Calculated properties

zinc-blende ZnO, sheared by +3.38% between the [110] and [001] axes; r²SCAN; median energy of optical transitions 7.921 eV; energy difference ΔE with respect to the unstrained lattice 2.919 meV/atom; tangential stress 2.234 GPa
zinc-blende SiGe (F-43m), -2.4% uniaxial strain along [001]; r²SCAN; energy difference ΔE with respect to the unstrained lattice 4.635 meV/atom; uniaxial stress σ (positive in tension) -2.852 GPa
Sc6S2Se2Te5 (C2/m, monoclinic); rev-vdW-DF2; calculated minimum direct band gap 0.597 eV
CaZn (Pm-3m, cubic); PET-OMat-S (machine-learned potential); K0 30 GPa
TiZrTaSe6 (P3m1, trigonal); LDA; ΔEf -1.09 eV atom⁻¹
C24H18N6 (P-1, triclinic), at a pressure of 0.5 GPa; HSE06+D3; maximum first-shell H–neighbour separation r_max 1.092 angstrom; ΔV/V -4.606 %
In3GaAs2Sb2 (Pmm2, orthorhombic); r²SCAN; maximum first-shell As–neighbour separation r_max 2.668 angstrom
MgGa2GeN4 (Amm2, orthorhombic); HSE; volumetric mass density 5.227 g/cm^3; mean nearest-neighbour distance 1.882 angstrom